r²SCAN run on MnIr (P63/mmc, hexagonal) finished: maximum local moment m_max = 3.54 μ_B, magnetization = 0.00 T, absolute DOS spin polarization at EF = 0.00 %, E(lowest non-FM order) − E(FM) = -366.5 meV per magnetic atom
r²SCAN run on ReMnGe2 (P21/c) finished: maximum local moment m_max = 3.28 μ_B, magnetization = 0.00 T, absolute DOS spin polarization at EF = 0.00 %, E(lowest non-FM order) − E(FM) = -7 meV per magnetic atom
r2SCAN+rVV10 run on NiAuO2(NO3) (P63/m, hexagonal) finished: maximum local moment m_max = 1.68 μ_B, magnetization = 0.00 T, E(lowest non-FM order) − E(FM) = -31 meV per magnetic atom
r2SCAN+rVV10 run on HfVFe (Imma, orthorhombic) (remark: the magnetic order is undecided) finished: maximum local moment m_max = 1.99 μ_B, magnetization = 0.13 T, absolute DOS spin polarization at EF = 16 %
r²SCAN run on LaCrCoSi2 (P4/nmm, tetragonal) finished: maximum local moment m_max = 3.06 μ_B, magnetization = 0.00 T, absolute DOS spin polarization at EF = 0.00 %, E(lowest non-FM order) − E(FM) = -109 meV per magnetic atom
r²SCAN run on Sn2TcO6 (P-31m) finished: maximum local moment m_max = 1.77 μ_B, magnetization = 0.00 T, E(lowest non-FM order) − E(FM) = -11.9 meV per magnetic atom
r²SCAN run on MnCoNi2Ge2 (P3m1, trigonal) finished: maximum local moment m_max = 3.59 μ_B, magnetization = 0.00 T, absolute DOS spin polarization at EF = 0.00 %, E(lowest non-FM order) − E(FM) = -22 meV per magnetic atom
r²SCAN run on TaNb4Fe4Si4 (I4/m, tetragonal) finished: maximum local moment m_max = 2.60 μ_B, magnetization = 0.00 T, absolute DOS spin polarization at EF = 0.00 %, E(lowest non-FM order) − E(FM) = -4 meV per magnetic atom
r2SCAN+U run on Ni9O10 (P-1, triclinic) finished: maximum local moment m_max = 1.66 μ_B, magnetization = 0.00 T, E(lowest non-FM order) − E(FM) = -68 meV per magnetic atom
r2SCAN+rVV10 run on Mg2VSe4F (Pm, monoclinic) (remark: the magnetic order is undecided) finished: maximum local moment m_max = 2.33 μ_B, magnetization = 0.08 T, absolute DOS spin polarization at EF = 42 %, E(lowest non-FM order) − E(FM) = -3 meV per magnetic atom
r²SCAN run on ScTi2Mn (P4/mmm) finished: maximum local moment m_max = 4.05 μ_B, magnetization = 0.04 T, absolute DOS spin polarization at EF = 17 %
r²SCAN run on Mn3Ni (P63/mmc, hexagonal) finished: maximum local moment m_max = 3.70 μ_B, magnetization = 0.80 T, absolute DOS spin polarization at EF = 39 %, E(lowest non-FM order) − E(FM) = -199 meV per magnetic atom
r2SCAN+U run on SrMnGa2O6 (C2/c, monoclinic) (remark: the magnetic order is undecided) finished: maximum local moment m_max = 2.64 μ_B, magnetization = 0.27 T, E(lowest non-FM order) − E(FM) = 0.0 meV per magnetic atom
r²SCAN run on Y2TiN2 (P63/mmc, hexagonal) finished: maximum local moment m_max = 0.13 μ_B, magnetization = 0.19 T, absolute DOS spin polarization at EF = 26 %
r2SCAN+rVV10 run on AgAuCF6 (P21) finished: maximum local moment m_max = 0.41 μ_B, magnetization = 0.00 T, absolute DOS spin polarization at EF = 59 %
r2SCAN+rVV10 run on Cr2MnAs2 (P42/nmc, tetragonal) finished: maximum local moment m_max = 3.76 μ_B, magnetization = 0.00 T, absolute DOS spin polarization at EF = 0.00 %, E(lowest non-FM order) − E(FM) = -297.6 meV per magnetic atom